## dried a-SiO2 with strained, exposed Si atoms and 1.4 free OH groups per nm², O atom (in C2F3O2; bonded to C, and to Si of the surface) of reacted CF3COOH (split into C2F3O2 (on Si) and H (on O)), at a coverage of 0.69/nm²
r2SCAN ΔSCF on r2SCAN+rVV10 geometries results
remark: its lab check passed, but had no case like this; one small patch, and a learned potential made the glass; the surface is metastable, as it has a lower form; other products may be lower
BE(O 1s) relative to E_vac of the surface prior to adsorption (single-line experimental calibration): 539.80 eV
O 1s binding energy shift relative to the substrate peak: 1.63 eV
O 1s initial-state shift vs. the substrate line: 1.50 eV
final-state relaxation term in BE(O 1s) − BE(substrate O 1s): 0.13 eV

## attack of H3PO4(aq) that breaks the Si–N bond of Si(NH2)F2-NHSiH3 (a cluster representing silicon nitride), 3 additional explicit water molecules, 1 M etchant, associative pathway, not the lowest path found
ωB97M-V/C-PCM//B3LYP-D4 results
remark: this method missed its lab check; the vibrations don't confirm a saddle; ωB97M-V's Si-N barriers are far below those from measured etch rates
Gibbs free energy barrier at 25 °C (largest rise from the reactants or any preceding minimum): 49.2 kJ/mol

## the aqueous cleavage of the Si-Sn bond of SiH2(OH)-SnH3 (a cluster model of SiGeSn) by F⁻, 3 further explicit waters, etchant at 1 mol/L, direct path with no adduct
r2SCAN-D4/SMD//B3LYP-D4 results
remark: this method missed its lab check
reactant-complex free energy at 25 °C, referenced to the free reactants: 16.2 kJ/mol
free energy of TS1 (forming Si-F, breaking Si-Sn) relative to isolated reactants at 25 °C: 42.6 kJ/mol
ΔG(INT) relative to isolated reactants (bond cleaved, new group on central atom, T = 25 °C): -22.7 kJ/mol
Gibbs free energy of the second transition state (H transfer) relative to the separated reactants at 25 °C: 1.2 kJ/mol
Gibbs free energy of the product complex relative to the separated reactants at 25 °C: -49.3 kJ/mol

## the reaction SiCl2* → SiCl* + Cl* on Si-terminated C54-TiSi2(111) precovered with 17.6 Si per nm², 1.36 nm² cell
r2SCAN+rVV10//rev-vdW-DF2 results
remark: not checked against measurements; the surface itself rearranges; the layer rearranges into a lower form than its reference; an adsorbed state may be short-lived; the layer has a lower arrangement that the search missed; the search may have missed a lower arrangement of the layer
ΔE_rxn (species adsorbed separately): 0.12 eV

## a-InGaZnO (In:Ga:Zn = 1:3:6), Zn atom (neighbours O at 1.85, 1.89 and 1.95 Å; nearest metal Zn at 2.57 Å; 2.62 Å from the defect) at an O vacancy (charge +2; the missing O was bonded to 1 Ga and 3 Zn; nearest metals Zn at 2.1 Å, Ga at 2.3 Å, Zn at 2.5 Å, Zn at 2.6 Å and Zn at 3.1 Å)
r2SCAN ΔSCF results
remark: not checked against measurements; a learned potential made the glass; includes a lasting rearrangement of the glass; without the cell's charged background, about 0.2 eV higher per unit of positive charge
core-electron binding energy shift ΔCEBE of Zn 2p from the Zn mean in the defect-free film: 0.58 eV

## the reaction Ir(PF3)* → Ir* + PF3* on Ir(111)
harmonic transition-state theory on optB88-vdW//rev-vdW-DF2 results
remark: the same calculation in rev-vdW-DF2 missed its lab check on barriers
log10(k_f/s⁻¹) at 200 °C: 6.3
log10(k_f/s⁻¹) at 300 °C: 7.3
log10(k_f/s⁻¹) at 400 °C: 8.1
log10 of the site-normalized backward rate constant in s⁻¹ at unit coverages, 300 °C: 7.4

## InMe3 adsorbed on hydroxylated monoclinic HfO2(001), with 7.6 bridging OH per nm², coverage 0.95 per nm², intact
rev-vdW-DF2//r2SCAN+rVV10 results
remark: not checked against measurements
binding energy to the surface (negative if bound): -0.90 eV

## an O vacancy near the interface of SiO2 on Si(001) (model 2), 0.2 Å into the amorphous SiO2 from interface 1, at a site bonded to 2 Si
HSE results
remark: one site in one model
spin-only total magnetic moment of the supercell, charge state 0: 0.00 Bohr magnetons
closest Si–Si distance across the vacancy at charge 0: 2.56 angstrom

## amorphous Al2O3 with a surface OH density of 7.2 nm⁻², surface O atom (bonded to 2 H and Al; donating an H bond to O; 0.1 Å below the adsorbate-free surface's top heavy atom) beside reacted MeSO3H (split into CH3O3S (on Al) and H (on O)), at a coverage of 0.90/nm²
r2SCAN+rVV10 results
remark: one small patch, and a learned potential made the glass; the surface is metastable, as it has a lower form; other products may be lower
minimum bond distance r_min(O–H): 0.96 angstrom
O-H bond length (max): 1.02 angstrom
d(O–Al): 1.90 angstrom
H···O distance as donor D in D–H···O: 1.56 angstrom

## gas-phase reaction in which NH3 adds oxidatively to the acetylacetonato complex Ir(acac)(CO)2 to produce IrH(acac)(NH2)(CO)2, acac: acetylacetonate
transition-state theory with Eckart tunneling on ωB97M-V//ωB97X-D3(BJ) results
remark: this method missed its lab check on rates; may be far slower at low pressure
log₁₀[k_∞(100 °C)/(cm³ molec⁻¹ s⁻¹)]: -34.5
log₁₀[k_∞(200 °C)/(cm³ molec⁻¹ s⁻¹)]: -29.9
log₁₀[k_∞(300 °C)/(cm³ molec⁻¹ s⁻¹)]: -26.7
log₁₀[k_∞(400 °C)/(cm³ molec⁻¹ s⁻¹)]: -24.5

## amorphous In-Ga-Zn oxide (In:Ga:Zn = 5:1:3), O atom (of those within 4 Å) whose 1s level changes most at interstitial H (charge -1)
r2SCAN ΔSCF results
remark: not checked against measurements; a learned potential made the glass; some sites include a lasting rearrangement of the glass; most sites probably have a lower form
1σ spread of the O 1s core-level binding-energy shift over 16 sites: 0.37 eV

## monoclinic Ga2O3, substitutional tungsten on the gallium site (W_Ga), at the Ga site with 6 O neighbors (average distance 2.00 Å), spin moment 1 μB in the +2 charge state and 2 μB in the +1 charge state
DD-r2SCAN results
remark: the carrier changes its orbital on the way; the host also self-traps holes; such barriers missed their lab check, and real ones can be far lower
Marcus barrier for hole capture in charge state +1: 1.36 eV

## gas-phase dissociation Ti(OtBu)⁺ (rearranged) → Ti + OtBu⁺ (rearranged)
ωB97M-V//ωB97X-D3(BJ) results
remark: not checked against measurements; a ground state's spin is unsure
0 K dissociation energy: 3.75 eV

## TaP [I41md], free-standing 1.16 nm thick (100) film, 7 atomic layers, 300 K, current along [010]
PBEsol on rescaled r2SCAN geometries results
remark: not checked against measurements
ballistic conductance per unit width for a Fermi level shift of -0.2 eV: 4.59 G₀/nm
ballistic conductance per unit width for a Fermi level shift of -0.1 eV: 4.21 G₀/nm
ballistic conductance per unit width for a Fermi level shift of +0.1 eV: 3.68 G₀/nm
ballistic conductance per unit width for a Fermi level shift of +0.2 eV: 3.23 G₀/nm

## reaction Ru(acac)3* → Ru(acac)2* + acac* on Ru(0001) precovered with 3.8 NH per nm², 1.59 nm² cell, acac: acetylacetonate
RPBE//rev-vdW-DF2 results
remark: the barrier may be too high, as the path starts above the reactants' lowest state; DFT didn't follow the whole path; the reactant is unbound in this method, so this means little
activation energy from the adsorbed reactant: 0.57 eV

## the aqueous cleavage of the Si-O bond of Si(OSiH3)(OH)F-OSiH3 (a cluster model of SiO2) by H3PO4, 3 further explicit waters, etchant at 1 mol/L, associative path
LC-ωPBE-D3(BJ)/SMD//B3LYP-D4 results
remark: this method missed its lab check; the change with temperature is unreliable
base-10 logarithm of the per-bond Eyring rate in s⁻¹ at 80 °C and an etchant concentration of 1 mol L⁻¹: 2.9
base-10 logarithm of the per-bond Eyring rate in s⁻¹ at 160 °C and an etchant concentration of 1 mol L⁻¹: 2.8